First-principles data

MnO$_6$SrTe (P312) by r2SCAN+U -> magnitude of the Mn spin magnetic moment with spin-orbit coupling 2.62 μB
CrMn$_3$W$_2$ (R-3m) by DFT (r2SCAN) -> magnitude of the Cr spin magnetic moment with spin-orbit coupling 1.54 μB, magnitude of the Mn spin magnetic moment with spin-orbit coupling 2.19 μB, total spin magnetic moment with spin-orbit coupling 4.98 μB per formula unit
NpIn7 (Fm-3m) by DFT (r2SCAN) -> magnitude of the Np spin magnetic moment with spin-orbit coupling 3.73 μB
EuWF6 (C2/m) by r2SCAN+U -> magnitude of the Eu spin magnetic moment with spin-orbit coupling 6.39 μB, magnitude of the W spin magnetic moment with spin-orbit coupling 1.14 μB
Br$_6$CoHg$_2$ (C2/c) by r2SCAN+U+rVV10 -> magnitude of the Co spin magnetic moment with spin-orbit coupling 2.60 μB
Ni$_3$PdPt$_3$ (R-3) by DFT (r2SCAN) -> magnitude of the Ni spin magnetic moment with spin-orbit coupling 0.97 μB, magnitude of the Pd spin magnetic moment with spin-orbit coupling 0.25 μB, magnitude of the Pt spin magnetic moment with spin-orbit coupling 0.31 μB, total spin magnetic moment with spin-orbit coupling 3.85 μB per formula unit
BiCoSc (F-43m) by DFT (r2SCAN) -> magnitude of the Co spin magnetic moment with spin-orbit coupling 1.13 μB
Na$_2$PuS$_4$U (P2/m) by DFT (r2SCAN) -> magnitude of the U spin magnetic moment with spin-orbit coupling 2.32 μB, magnitude of the Pu spin magnetic moment with spin-orbit coupling 4.67 μB, total spin magnetic moment with spin-orbit coupling 7.73 μB per formula unit